DFT results

Within PBE+D3, C2 O6 Si1 (space group C222, orthorhombic) (remark: doubtful: it includes the strain energy of another functional's geometry) is found to have a formation energy per atom of -1.4 eV per atom.
Within optB88-vdW, Sn3Si5Ge4 (space group P31m) (remark: doubtful: it includes the strain energy of another functional's geometry) is found to have a formation energy per atom of 0.1 eV per atom.
Bi2 Ca1 (space group Cmcm, orthorhombic) was studied in PBE, where its formation energy per atom equals -0.5 eV per atom.
A free-standing 2D crystal of Ge3 S1 Se1 Te1 (space group P3m1, trigonal) (1L nanosheet) was studied in LDA, where its formation energy per atom equals -0.1 eV per atom.
Within MACE-MPA-0 (machine-learned potential), O8 Ta1 Ti3 (space group Pmmm, orthorhombic) is found to have a formation energy per atom of -3.1 eV per atom.
Ba1 O8 Sr3 Zr2 (space group Amm2, orthorhombic) was studied in PBEsol, where its formation energy per atom equals -3.2 eV per atom.
Within r2SCAN, Ge1 Si2 Sn1 (space group Cm, monoclinic) (remark: doubtful: it includes the strain energy of another functional's geometry) is found to have a formation energy per atom of 0.1 eV per atom.
Within LDA, a free-standing 2D crystal of Ge1 Sb2 Se2 Te2 (space group R3m, rhombohedral) (1L nanosheet) is found to have a formation energy per atom of -0.1 eV per atom.
Ga5 In1 P3 Sb3 (space group Cm, monoclinic) was studied in WC, where its formation energy per atom equals -0.2 eV per atom.
When SbI3 (R-3) is measured, the formation enthalpy is -100 kJ/mol (298 K). rhombohedral SbI3 was studied in PBE+D3(BJ), where its formation energy per atom equals -0.7 eV per atom.
A free-standing 2D crystal of Mo2 Se3 Te1 (space group Pmc21, orthorhombic) (1L nanosheet) was studied in PBE+D3(BJ), where its formation energy per atom equals -0.5 eV per atom.
Cd4TeSe3 (space group Pm-3m) was studied in PBEsol, where its formation energy per atom equals -0.4 eV per atom.
Within PBEsol, P2 Zr1 (space group Pnma, orthorhombic) is found to have a formation energy per atom of -1.1 eV per atom.
TaNbO5 (space group Pmc21) was studied in r2SCAN, where its formation energy per atom equals -2.9 eV per atom.
Within PBEsol, LaYNb2O8 (space group C2) is found to have a formation energy per atom of -3.3 eV per atom.
Ge1 Hf1 N2 O1 (space group Cm, monoclinic) was studied in SevenNet-l3i5 (machine-learned potential), where its formation energy per atom equals -1.3 eV per atom.
Al1 Ga1 In1 P3 (space group Cm, monoclinic) was studied in r2SCAN, where its formation energy per atom equals -0.5 eV per atom.
Ag1 Cu1 I2 (space group P3m1, trigonal) was studied in PBEsol, where its formation energy per atom equals -0.3 eV per atom.
Within PBEsol, C1 N1 Ti2 (space group R-3m, rhombohedral) (remark: doubtful: it includes the strain energy of another functional's geometry) is found to have a formation energy per atom of -1.6 eV per atom.
Experiment gives C1 Ca1 O3 (Pnma) a formation enthalpy of -1207 kJ/mol (orthorhombic). Within PBE+D3(BJ), C1 Ca1 O3 (space group Pnma, orthorhombic) (remark: doubtful: it includes the strain energy of another functional's geometry) is found to have a formation energy per atom of -2.3 eV per atom.
Within LDA, Fe1 Mn1 V2 (space group P4/mmm, tetragonal) (remark: doubtful: it includes the strain energy of another functional's geometry) is found to have a formation energy per atom of -0.2 eV per atom.
Within PBEsol, Zr2HfPbSi2O12 (space group C2) is found to have a formation energy per atom of -2.7 eV per atom.
Within PBE, Ca2SiCO6 (space group R32) is found to have a formation energy per atom of -2.5 eV per atom.
chalcopyrite AgInS2 was studied in r2SCAN, where its formation energy per atom equals -0.6 eV per atom.
Ag2 Ba1 S2 (space group P-3m1, trigonal) was studied in PBEsol, where its formation energy per atom equals -0.9 eV per atom.
Hf1 V3 (space group Cmmm, orthorhombic) was studied in PBEsol, where its formation energy per atom equals 0.2 eV per atom.
Experiment gives InN (wurtzite, P63mc) a formation enthalpy of -4.6 kcal/mol (298 K). Within BLYP, cubic InN is found to have a formation energy per atom of 0.0 eV per atom.
Lu2CoRu5B4 (space group Cmmm) was studied in PBE (remark: doubtful: it includes the strain energy of another functional's geometry), where its formation energy per atom equals -0.4 eV per atom.
Within PBEsol, Cu2 Ru4 Ta3 Ti3 (space group P-3m1, trigonal) (remark: doubtful: it includes the strain energy of another functional's geometry) is found to have a formation energy per atom of -0.4 eV per atom.
Br2 Cl4 F6 Ti3 (space group C2/m, monoclinic) was studied in PW91 (remark: doubtful: it includes the strain energy of another functional's geometry), where its formation energy per atom equals -2.4 eV per atom.
Within LDA, Br8 Ta1 Y1 (space group P2, monoclinic) (remark: doubtful: it includes the strain energy of another functional's geometry) is found to have a formation energy per atom of -1.6 eV per atom.
Within optB86b-vdW, Ge7 Si5 (space group P3m1, trigonal) (remark: doubtful: it includes the strain energy of another functional's geometry) is found to have a formation energy per atom of 0.0 eV per atom.